[DFT (r2SCAN)] Sc2Zr4Ti (R3m): magnetic moment = 0.06 Bohr magnetons per atom
[DFT (r2SCAN)] ScHfPdCu (F-43m): λ_dip (reflectance) = 410 nm, reflectance at the dip = 26 %
[DFT (r2SCAN)] ordered Ga0.5Al0.5PO4 (C2): elastic constant C44 = 48.1 GPa, elastic constant C55 = 46.8 GPa, elastic constant C66 = 21.5 GPa, elastic constant C15 = 0.2 GPa, elastic constant C25 = 1.2 GPa, elastic constant C35 = -1.1 GPa
[DFT (r2SCAN)] V3Ni12Al (P4/mmm): Vzz at the Al nucleus = 0.08 ×10²¹ V/m², quadrupole asymmetry parameter for aluminum = 0.00, unsigned quadrupole coupling constant (QCC) of Al = 0.279 MHz, max. NQR freq. (Al) = 0.084 MHz
[DFT (r2SCAN)] Ba2(O2)F2 (P21/c): mh* (∥ c) = 2.4 m0, b-axis hole effective mass = 3.9 m0
[DFT (r2SCAN)] Pd5Cu4Ga (P4/mmm): small-sphere absorption in water over the 400–700 nm range = 21 μm²/μm³, small-sphere absorption in water over the 700–1350 nm range = 4.3 μm²/μm³
[r²SCAN+rVV10] Tl3Se2S (Immm): atomic volume = 25.8 Å3/atom
[DFT (r2SCAN)] 10H-SiC (P3m1): elastic constant C11 = 524 GPa, elastic constant C12 = 110 GPa, elastic constant C13 = 51.4 GPa, elastic constant C33 = 575 GPa, elastic constant C44 = 174 GPa, elastic constant C14 = -0.1 GPa
[DFT (r2SCAN)] La3Pt4Al7 (C2/m): G-modulus = 41.1 GPa, Young's modulus = 109 GPa, Poisson ratio (ν) = 0.33, mass per unit volume = 8.36 g/cm³, modulus of hydrostatic compression = 105 GPa, universal anisotropy index A^U = 0.29
[DFT (r2SCAN)] Y3Cu2 (Cmmm): ε″ (interband, 3 eV) = 7.7, ε″ (interband, 5 eV) = 4.6
[DFT (r2SCAN)] Mn2NiPd8 (C2/m): volume magnetization μ0M = 0.13 T, spin polarization P at the Fermi energy = -32 %
[r²SCAN+rVV10] GeI3Br4 (Amm2): Ge 4s orbital occupancy per atom = 1.2, Ge 4s-band center vs. EF (occupied states) = -11.21 eV, Ge 4p orbital occupancy per atom = 2.1, I 5p orbital occupancy per atom = 5.0, I 5p-band center vs. EF (occupied states) = -2.75 eV, Br 4p orbital occupancy per atom = 5.2
[hybrid DFT (HSE06)] Zr2S3 (R-3): calculated Eg = 0.00 eV
[DFT (r2SCAN)] RbCaZrF7 (Cmcm): electron density-of-states effective mass = 12 m0, Nc at 300 K = 1e+21 per cm³, E_CB2 − E_CB1 = 0.00 eV, hole effective mass mh* = 9.9 m0, effective hole mass for density of states calculations = 14 m0, 300 K effective density of valence-band states NV = 1.4e+21 per cm³
[DFT (r2SCAN)] Zr5AgGe3 (P63/mcm): small-sphere absorption in water over the 400–700 nm range = 15 μm²/μm³, small-sphere absorption in water over the 700–1350 nm range = 5.4 μm²/μm³
[r²SCAN+rVV10] La3HfSb5 (P63/mcm): unsigned quadrupole coupling constant (QCC) of Hf = 1317 MHz, max. NQR freq. (Hf) = 282 MHz